DFT results

C12H14Cl2N2 (space group Pnnm) | r²SCAN+rVV10 | average volume of carbon atoms by Bader partitioning 10.3 Å3 | average volume of hydrogen atoms by Bader partitioning 5.5 Å3 | average volume of nitrogen atoms by Bader partitioning 10.5 Å3 | average volume of chlorine atoms by Bader partitioning 35.7 Å3
Br2 Cd1 Cl2 Tl2 (space group Ama2) | r²SCAN+rVV10 | average volume of thallium atoms by Bader partitioning 30.3 Å3 | average volume of cadmium atoms by Bader partitioning 19.3 Å3 | average volume of bromine atoms by Bader partitioning 37.1 Å3 | average volume of chlorine atoms by Bader partitioning 30.3 Å3
Au2 In2 Pd3 (space group C2/m) | r2SCAN | average volume of palladium atoms by Bader partitioning 16.8 Å3 | average volume of gold atoms by Bader partitioning 19.5 Å3 | average volume of indium atoms by Bader partitioning 15.5 Å3
La1 O4 Pd3 (space group Pm-3n) | r2SCAN | average volume of lanthanum atoms by Bader partitioning 16.8 Å3 | average volume of palladium atoms by Bader partitioning 15.3 Å3 | average volume of oxygen atoms by Bader partitioning 10.2 Å3
Tl2Po5 (space group C2/m) | r²SCAN+rVV10 | average volume of thallium atoms by Bader partitioning 32.7 Å3 | average volume of polonium atoms by Bader partitioning 39.1 Å3
Ag1 Cl6 Na2 Sb1 (space group R3) | r²SCAN+rVV10 | average volume of sodium atoms by Bader partitioning 9.2 Å3 | average volume of silver atoms by Bader partitioning 19.7 Å3 | average volume of antimony atoms by Bader partitioning 18.8 Å3 | average volume of chlorine atoms by Bader partitioning 32.0 Å3
Al1 Cr1 Ir1 Mn1 (space group F-43m) | r2SCAN | average volume of chromium atoms by Bader partitioning 12.1 Å3 | average volume of manganese atoms by Bader partitioning 10.8 Å3 | average volume of iridium atoms by Bader partitioning 25.9 Å3 | average volume of aluminum atoms by Bader partitioning 6.2 Å3
ScTi2Al2 (space group P4/mbm) | r2SCAN | average volume of scandium atoms by Bader partitioning 13.6 Å3 | average volume of titanium atoms by Bader partitioning 15.3 Å3 | average volume of aluminum atoms by Bader partitioning 23.6 Å3